Computed values

Task: estimate the LC-ωPBE-D3(BJ)/SMD//B3LYP-D4 result for the aqueous cleavage of the Si-O bond of SiF3-OSO2OH (a cluster model of SiO2 in sulfuric acid) by HF (3 further explicit waters, etchant at 1 mol/L, associative path) (remark: this method missed its lab check).
Answer: Gibbs energy of activation at 25 °C taken as the largest increase from the reactants or any preceding minimum 20.5 kJ mol⁻¹ and log10 of the Eyring rate constant per bond (s⁻¹) at 25 °C and 1 M etchant 9.2

Task: estimate the PBE0-D3(BJ) result for the gas-phase reaction CoCp(CO)(NCMe) → CoCp(CO) + MeCN (NCMe: acetonitrile) (remark: this method missed its lab check; a ground state's spin is unsure).
Answer: BDE at 298 K 44.8 kJ mol⁻¹ and ΔS of reaction at T = 298 K and p = 1 bar 153 J/(mol K)

Task: estimate the harmonic transition-state theory on r2SCAN+rVV10//rev-vdW-DF2 result for HCOOH* dissociation to CHOH* + O* on Cl/Rh(111) with 6.0 Cl atoms/nm² (1.01 nm² cell) (remark: the same calculation in rev-vdW-DF2 missed its lab check on clean surfaces' barriers; the slab's lower magnetic state isn't used).
Answer: lg(k$_{fwd}$/s⁻¹) at 200 °C -5.7, lg(k$_{fwd}$/s⁻¹) at 300 °C -2.6, lg(k$_{fwd}$/s⁻¹) at 400 °C -0.5, log10 of the site-normalized backward rate constant in s⁻¹ at unit coverages, 300 °C 4.9 and decadic logarithm of the reactive sticking coefficient at 300 °C in the absence of blocking by the layer -11.7

Task: estimate the ωB97M(2)//PBE0-D3(BJ) result for the gas-phase reaction SiHMe(OEt)2 + HF → SiMeF(OEt)2 + H2.
Answer: heat of reaction at 298 K (ΔH, negative if exothermic) -151.2 kJ mol⁻¹

Q: What does rev-vdW-DF2 give for HCN adsorbed on Si-terminated TiSi(210) (axes b < c < a) (remark: this method missed its lab check on binding energies)?
A: The harmonic ΔG$_{ads}$ at 200 °C, 10 Pa is -0.56 eV, the harmonic ΔG$_{ads}$ at 300 °C, 10 Pa is -0.30 eV and the harmonic ΔG$_{ads}$ at 400 °C, 10 Pa is -0.04 eV.

Q: What does RPBE//r2SCAN+rVV10 give for the reaction phenol → C6H5O* + H* (by C-H scission) on bare Mo(110) slab (1.12 nm² cell) (remark: r2SCAN+rVV10 missed its lab check on barriers)?
A: The activation energy from the adsorbed state is 0.93 eV and the transition-state energy relative to the separated reactants is 0.05 eV.

Q: What does r²SCAN give for S on O's site in monoclinic ZrO2 (P21/c) (on the O site with 3 Zr neighbours at a mean 2.09 Å, net spin 1 μB at charge +3 and 0 μB at charge +2, in a metastable form at charge +2) (remark: it has rearranged away from the named sites; one charge is never the lowest (negative U); such barriers missed their lab check, and real ones can be far lower)?
A: The classical thermal barrier for electron capture from the 1D configuration-coordinate model, starting charge state +3 is 1.74 eV and the Marcus activation energy for electron capture by the defect in charge state +3 is 2.09 eV.

Task: estimate the LAK + Boltzmann transport with a constant relaxation time result for Y$_{4}$C$_{5}$ (Pbam) (r2SCAN structure, axes c < a < b) (remark: the same calculation in r2SCAN missed its lab check on Hall coefficients for a constant mean free path).
Answer: normal Hall coefficient at 295 K (low field along a, negative for n-type conduction) -3.80 ×10⁻¹⁰ m³/C, normal Hall coefficient at 295 K (low field along b, negative for n-type conduction) -3.70 ×10⁻¹⁰ m³/C, ordinary weak-field Hall coefficient at 295 K with the field along the c axis (negative for electron-like carriers) 10.9 ×10⁻¹⁰ m³/C and ordinary R$_{H}$ at 295 K (low-field limit, directional average, negative if electron-like) 1.14 ×10⁻¹⁰ m³/C

Task: estimate the LAK on r2SCAN geometries result for a Zn atom (bonded to 3 O at 1.90 to 1.95 Å) in amorphous In-Ga-Zn-O (In:Ga:Zn = 3:1:1) (defect-free, quenched sample 1) (remark: such values missed their lab check; a learned potential made the glass).
Answer: ⁶⁷Zn quadrupole coupling constant (C_Q) 46.1 MHz

Q: What does r2SCAN+rVV10 with PBEsol's Born charges and ε∞ give for Ruddlesden-Popper-type Sr$_{3}$Hf$_{2}$O$_{7}$ ((001) film at -2% biaxial strain, space group C2/c, the ideal Ruddlesden-Popper cell's axes a ≤ b, single domain at 0 K and fixed strain) (remark: not checked against measurements)?
A: The smallest principal component of the static permittivity tensor is 16.4, the intermediate principal value of the static permittivity tensor is 27.0 and the largest eigenvalue of the static dielectric tensor is 32.2.

Q: What does rev-vdW-DF2 on r2SCAN+rVV10 geometries give for the reaction Si-O + NH3 → Si-NH2 + H-O of one molecule with one Si-O bond in a-SiO$_{2}$ (normal density, bond-switching model) (at one 1.63 Å bond picked for a low transition state, with the attacked Si bonded to 4 O, and the leaving O to 2 Si at an angle of 131° to the bond) (remark: the same calculation in r2SCAN+rVV10 missed its lab check on reaction energies; the glass is a bond-switching model)?
A: The net reaction energy E$_{rxn}$ (reference: molecule in vacuum and empty glass matrix, negative values favorable) is -0.10 eV.

Task: estimate the HSE06 on r2SCAN geometries result for a Zn atom (bonded to 4 O; 3.59 Å from the defect) at interstitial H (charge -1; as H on metal; nearest metals Zn at 1.6 Å, Zn at 1.7 Å, Ga at 2.7 Å, Zn at 3.1 Å and In at 3.1 Å) in low-density amorphous InGaZnO$_{4}$ (5.24 g/cm³) (remark: such values missed their lab check; a learned potential made the glass; usually not the lowest form at this charge).
Answer: ⁶⁷Zn quadrupole coupling constant (C_Q) 18.6 MHz

Task: estimate the r²SCAN result for interstitially incorporated Ga in amorphous Ti$_{42}$C$_{17}$N$_{41}$ (relaxed from the largest voids, mean over sites) (remark: this method missed its lab check; a learned potential made the glass; single hops understate the barrier to diffusion).
Answer: lowest single-hop migration barrier 0.63 eV and solution energy at the saddle point of the lowest-barrier hop, relative to bulk Ga 1.45 eV

Q: What does r2SCAN+rVV10//rev-vdW-DF2 give for the reaction 11/3 WSi2(s) + W(C6H6)2(g) → 22/3 SiC(s) + 14/3 WC(s) + 6 H2(g) (remark: this method missed its lab check, putting depositions too far uphill)?
A: The ΔE$_{el}$ for the reaction is -6.17 eV, the ΔG$_{rxn}$ (200 °C, each gas at 1 bar) is -9.83 eV, the ΔG$_{rxn}$ (300 °C, each gas at 1 bar) is -10.30 eV and the ΔG$_{rxn}$ (400 °C, each gas at 1 bar) is -10.79 eV.

Task: estimate the r2SCAN+rVV10 result for HfO$_{2}$ in the tetragonal P42/nmc phase with 6.25% tin substitution on the cation sublattice (clamped to the polar phase's (001) plane at -2% biaxial strain, in its own lowest orientation, one quasi-random Hf30Sn2O64 cell) (remark: the tetragonal cell is distorted, and is tetragonal only on average).
Answer: volume/cation 33.07 Å^3 and in-plane film stress, averaged over the two in-plane directions (tensile > 0) -5.1 GPa

Task: estimate the ωB97M-V//r2SCAN+rVV10 with a CCSD(T) cluster correction result for the reaction CH3(g) + H* → CH4(g) (abstraction by a radical) at a surface C atom at a step's edge on H-covered 4H-SiC(0001) with bilayer steps (2.62 nm² cell) (remark: r2SCAN+rVV10 missed its lab check on barriers).
Answer: activation barrier relative to the adsorbed state 0.59 eV, transition-state energy relative to the separated reactants 0.42 eV, reverse activation energy from the adsorbed products 0.76 eV and maximum uphill energy along the full pathway through desorption, from any state to any later one 0.59 eV

Task: estimate the PBEsol result for polar orthorhombic (Pca21) Hf0.5Zr0.5O2 with Ti on 18.8% of the cation sites (stress-free, one quasi-random Hf13Zr13Ti6O64 cell) (remark: not checked against measurements).
Answer: orientationally averaged ε$_{∞}$ 5.74

Task: estimate the HSE06 (partly with r2SCAN force constants) + T-matrix and Boltzmann transport result for an interstitial H atom in beta-silicon nitride (charge -1, no free-carrier scattering, 1e20 defects/cm³, averaged over directions) (remark: the same calculation in r2SCAN missed its lab check on dopants that give free carriers; the defect's scattering is probably a little low; this method makes the pure crystal's conductivity far too high; a defect's relative effect may be much too large).
Answer: phonon thermal conductivity degradation (T = 300 K) 31 %

Q: What does RPBE + transition-state theory with r2SCAN vibrations give for the Si vacancy on the Si-terminated (211) surface of CuAl$_{2}$-type Ta$_{2}$Si (top atoms shifted to the lowest form found in the cut's own cell) (remark: the same calculation in r2SCAN missed its lab check on pure metals' adatoms; this form of the face wouldn't be stable in equilibrium)?
A: The log10 of the [$\bar{1}$11]-direction defect diffusion coefficient in cm²/s at 300 °C is -12.6, the lg(δD) for surface mass transport parallel to [$\bar{1}$11], δD in cm³/s, T = 100 °C, stoichiometric crystal is -31.6, the lg(δD) for surface mass transport parallel to [$\bar{1}$11], δD in cm³/s, T = 300 °C, stoichiometric crystal is -24.0 and the lg(δD) for surface mass transport parallel to [$\bar{1}$11], δD in cm³/s, T = 400 °C, stoichiometric crystal is -21.9.

Task: estimate the transition-state theory on rev-vdW-DF2//r2SCAN+rVV10 result for the reaction SiMe3(NMe2) → C5H14NSi* + H* (by C-H scission, on the surface's metal atoms; SiMe3(NMe2) = (dimethylamino)trimethylsilane) on bare tetragonal W2N(001), of the β-Mo2N type (1.46 nm² cell, gas at 10 Pa) (remark: this method missed its lab check on sticking probabilities; a structure isn't fully relaxed; its electronic state is in doubt; the slab has a lower form).
Answer: lg(r$_{net}$ / s⁻¹) per site, competing pathways excluded, T = 150 °C 4.4, lg(r$_{net}$ / s⁻¹) per site, competing pathways excluded, T = 250 °C 4.3, lg(r$_{net}$ / s⁻¹) per site, competing pathways excluded, T = 350 °C 4.0 and lg(r$_{net}$ / s⁻¹) per site, competing pathways excluded, T = 450 °C 3.2

Q: What does transition-state theory on rev-vdW-DF2//r2SCAN+rVV10 give for the reaction H2S(g) → SH* + H* (dissociative adsorption) at the two atoms of one dimer (bare Si and bare Si) on 2×1 reconstruction of the clean Si(001) surface (2.36 nm² cell) (remark: r2SCAN+rVV10 missed its lab check on barriers)?
A: The base-10 logarithm of the rate constant (s⁻¹) at 400 °C, with the adsorbed state as the initial state is 11.5, the base-10 logarithm of the rate constant (s⁻¹) at 600 °C, with the adsorbed state as the initial state is 11.7, the base-10 logarithm of the rate constant (s⁻¹) at 800 °C, with the adsorbed state as the initial state is 11.9 and the base-10 logarithm of the rate constant (s⁻¹) at 1000 °C, with the adsorbed state as the initial state is 12.0.

Q: What does r2SCAN+rVV10 give for single Zr adatom on a freestanding 1T-ZrS$_{2}$ monolayer (remark: not checked against measurements)?
A: The binding energy of the free neutral atom to the sheet (positive if bound) is 5.57 eV.

Task: estimate the PBEsol result for Cl on Al's site in PtAl (P213) (remark: not checked against measurements).
Answer: formation energy above that of the most favorable Cl site, at the Pt-rich extreme where the formation energy of a native defect falls to zero 0.00 eV, formation energy above that of the most favorable Cl site, at the Al-rich extreme where the formation energy of a native defect falls to zero 2.79 eV and relative formation energy of Cl (most stable site = 0) at chemical potentials midway between the two limits 0.88 eV

Q: What does PBEsol give for Fe on the Co site in cobalt monosilicide (P2$_{1}$3) (remark: it's magnetic in only some functionals)?
A: The Fe defect site moment along the supercell's total magnetic moment is 0.00 μB.